Calculations on the reaction SiOCH(CH3)2* → CH3CH(CH3)O* + Si* on Si/Ti-terminated C54-TiSi2(131) (axes a < b < c) with RPBE//rev-vdW-DF2 (remark: not checked against measurements) yield a reaction energy (each species adsorbed separately) of -0.62 eV.